## Sc4RuZn [P4/mmm]
PBEsol results
volume: 19.6 Å^3/atom

## In6AlGa3P2As8 [C2]
MACE-MPA-0 (machine-learned potential) results
volume: 26.6 Å^3/atom

## Ir2CuO6 [P4_2/mnm, tetragonal]
PBEsol results
volume: 10.3 Å^3/atom

## NaAcPb2Se4 [I-4m2, tetragonal]
HSE06 results
volume: 29.7 Å^3/atom

## Al4Co4Ni4CuAg3 [Immm, orthorhombic]
HSE03 results
remark: doubtful: it relaxed to a cell whose proportions differ from the given one's by over 8%
volume: 13.2 Å^3/atom

## Nb4Co4Si3Ge [P-43m, cubic]
MACE-MPA-0 (machine-learned potential) results
volume: 15.4 Å^3/atom

## HfTi3Ni4Si4 [P-43m]
PBEsol results
volume: 14.4 Å^3/atom

## TaTiP2 [Pc]
r²SCAN results
volume: 15.7 Å^3/atom

## Nb2Te3 [P21/m]
r²SCAN results
volume: 25.3 Å^3/atom

## ordered Ta0.8Nb0.2Mo [P4/mmm, tetragonal]
PBEsol results
volume: 16.3 Å^3/atom

## MgSc5CuNi5 [Cm, monoclinic]
PET-OMat-S (machine-learned potential) results
volume: 15.8 Å^3/atom

## Be3HgMg2Te6 [Cm, monoclinic]
r²SCAN results
volume: 28.2 Å^3/atom